DFT results

When vacancy-ordered double perovskite Rb2SnBr6 in Fm-3m (+0.5% biaxial strain in the (110) plane) is calculated with GGA-PBE, the energy relative to the unstrained structure is 0.061 meV per atom and the half-trace of the in-plane stress tensor (compression negative) is 0.086 GPa.
When HfNb2CN2 in No. 44 (-2.4% uniaxial strain parallel to [010]) is calculated with PET-MAD-S 1.6 (machine-learned potential), the energy relative to the unstrained structure is 12.47 meV per atom and the uniaxial normal stress (compression negative) is -15.20 GPa.
When beta-Ta in No. 136 (-0.5% isotropic strain within the (001) plane) is calculated with EAM (force field), the energy relative to the unstrained structure is 0.946 meV per atom and the half-trace of the in-plane stress tensor (compression negative) is -1.683 GPa.
We ran Stillinger-Weber (force field) on CdZn2S3 in No. 44 (+1% (100) biaxial strain, out-of-plane dimension fixed) and found that its energy relative to the unstrained structure is 1.977 meV per atom and its half-trace of the in-plane stress tensor (compression negative) is 1.448 GPa.
When TaVO5 in No. 31 (-3% isotropic strain within the (100) plane) is calculated with PET-OMat-S (machine-learned potential), the energy relative to the unstrained structure is 21.02 meV per atom and the half-trace of the in-plane stress tensor (compression negative) is -9.094 GPa.
When Ba3HfSn2O9 in No. 123 (-3% (001) biaxial strain, out-of-plane dimension fixed) is calculated with PET-OMat-S (machine-learned potential), the energy relative to the unstrained structure is 31.80 meV per atom and the half-trace of the in-plane stress tensor (compression negative) is -12.51 GPa.
We ran PET-OMat-S (machine-learned potential) on D022 NbAl3 in I4/mmm (+1.5% shear strain between [110] and [001]) and found that its energy relative to the unstrained structure is 1.122 meV per atom and its shear stress τ is 1.481 GPa.
When InGaTeSe in No. 46 (-1% uniaxial strain parallel to [100]) is calculated with GGA-PBEsol, the energy relative to the unstrained structure is 0.545 meV per atom and the uniaxial normal stress (compression negative) is -0.643 GPa.
We ran EAM (force field) on FePtNi in No. 156 (+2% (0001) biaxial strain, out-of-plane dimension fixed) and found that its energy relative to the unstrained structure is 11.90 meV per atom and its half-trace of the in-plane stress tensor (compression negative) is 7.500 GPa.
When wurtzite MgS in P63mc (+1.6% biaxial strain in the (0001) plane) is calculated with GGA-PBEsol, the energy relative to the unstrained structure is 2.925 meV per atom and the half-trace of the in-plane stress tensor (compression negative) is 1.273 GPa.
We ran SevenNet-0+D3(BJ) (machine-learned potential) on orthorhombic tridymite (SiO2) in C2221 (-1.5% uniaxial strain along [010]) and found that its energy relative to the unstrained structure is 0.762 meV per atom and its uniaxial normal stress (compression negative) is -1.111 GPa.
We ran PET-MAD-S 1.6 (machine-learned potential) on Ge7Si in No. 156 (+3% isotropic strain within the (0001) plane) and found that its energy relative to the unstrained structure is 17.62 meV per atom and its half-trace of the in-plane stress tensor (compression negative) is 3.963 GPa.
When PbSn in No. 166 (+3% (10-10) biaxial strain, out-of-plane dimension fixed) is calculated with MACE-MPA-0 (machine-learned potential), the energy relative to the unstrained structure is 14.67 meV per atom and the half-trace of the in-plane stress tensor (compression negative) is 2.439 GPa.
We ran PET-OMAD-S (machine-learned potential) on AgCu2Sn in No. 6 (+2.4% uniaxial strain parallel to [001]) and found that its energy relative to the unstrained structure is 1.537 meV per atom and its uniaxial normal stress (compression negative) is 1.301 GPa.
We ran PET-OMAD-S (machine-learned potential) on In2BSb3 in No. 164 (-1% isotropic strain within the (11-20) plane) and found that its energy relative to the unstrained structure is 1.094 meV per atom and its half-trace of the in-plane stress tensor (compression negative) is -0.743 GPa.
We ran r²SCAN on SD-Li2PNO2 (+3% isotropic strain within the (010) plane) and found that its energy relative to the unstrained structure is 11.20 meV per atom and its half-trace of the in-plane stress tensor (compression negative) is 6.021 GPa.
We ran GGA-PBE on CuIn2Se3Br in P1 (+2% uniaxial strain along [100]) and found that its energy relative to the unstrained structure is 0.454 meV per atom and its uniaxial normal stress (compression negative) is 0.324 GPa.
When MgZnO2 in No. 8 (-0.5% isotropic strain within the (010) plane) is calculated with rigid-ion Morse (force field), the energy relative to the unstrained structure is 0.231 meV per atom and the half-trace of the in-plane stress tensor (compression negative) is -0.619 GPa.
When In2AlP2Sb in No. 44 (-3% (001) biaxial strain, out-of-plane dimension fixed) is calculated with MACE-MPA-0 (machine-learned potential), the energy relative to the unstrained structure is 22.95 meV per atom and the half-trace of the in-plane stress tensor (compression negative) is -4.838 GPa.
We ran MACE-MPA-0 (machine-learned potential) on MgAgAs-type HoAuSn (+1% isotropic strain within the (001) plane) and found that its energy relative to the unstrained structure is 2.134 meV per atom and its half-trace of the in-plane stress tensor (compression negative) is 1.355 GPa.
We ran GGA-PBE on a 2D sheet of Hf2TiS6 (both in-plane lattice constants changed by -1.5%) and found that its energy relative to the unstrained structure is 5.294 meV per atom and its average in-plane stress (tensile positive) is -1.603 N/m.
We ran PET-OMat-S (machine-learned potential) on RuIr in No. 187 (-2% isotropic strain within the (0001) plane) and found that its energy relative to the unstrained structure is 22.99 meV per atom and its half-trace of the in-plane stress tensor (compression negative) is -13.79 GPa.
We ran r²SCAN on HfTi2IrSi4 in Pm (+2.4% biaxial strain in the (001) plane, other dimensions held) (remark: doubtful) and found that its energy relative to the unstrained structure is 19.76 meV per atom.
When PtNi3Al4 in P4/mmm (+0.8% biaxial strain in the (001) plane) is calculated with GGA-PBE (remark: doubtful), the energy relative to the unstrained structure is 0.601 meV per atom.
When SnGe7Si2 in No. 160 (-2% isotropic strain within the (0001) plane) is calculated with PET-MAD-S 1.6 (machine-learned potential), the energy relative to the unstrained structure is 8.678 meV per atom and the half-trace of the in-plane stress tensor (compression negative) is -3.040 GPa.
When KLaSn2O6 in No. 123 (+2% isotropic strain within the (110) plane) is calculated with PET-OMat-S (machine-learned potential), the energy relative to the unstrained structure is 9.232 meV per atom and the half-trace of the in-plane stress tensor (compression negative) is 5.160 GPa.
When wurtzite SiC (+1.5% (0001) biaxial strain, out-of-plane dimension fixed) is calculated with rSCAN, the energy relative to the unstrained structure is 8.947 meV per atom and the half-trace of the in-plane stress tensor (compression negative) is 9.012 GPa.
When Ti3Sb in No. 223 (-3% uniaxial strain parallel to [110]) is calculated with PET-OMAD-S (machine-learned potential), the energy relative to the unstrained structure is 4.191 meV per atom and the uniaxial normal stress (compression negative) is -2.742 GPa.
We ran GGA-PBEsol on ScYAl2N4 in No. 10 (-1.5% isotropic strain within the (010) plane) and found that its energy relative to the unstrained structure is 7.286 meV per atom and its half-trace of the in-plane stress tensor (compression negative) is -7.344 GPa.
When anatase (TiO2) (+1% isotropic strain within the (001) plane) is calculated with r²SCAN, the energy relative to the unstrained structure is 2.145 meV per atom and the half-trace of the in-plane stress tensor (compression negative) is 3.030 GPa.
We ran PET-MAD-S 1.6+D3(BJ) (machine-learned potential) on Ga3Al2As2Sb3 in No. 44 (shear strain of +5.4% between the [001] and [010] directions) and found that its energy relative to the unstrained structure is 10.56 meV per atom and its shear stress τ is 2.413 GPa.
When BaSrHfSnO6 in No. 47 (-1.6% uniaxial strain parallel to [010]) is calculated with r²SCAN, the energy relative to the unstrained structure is 2.883 meV per atom and the uniaxial normal stress (compression negative) is -4.154 GPa.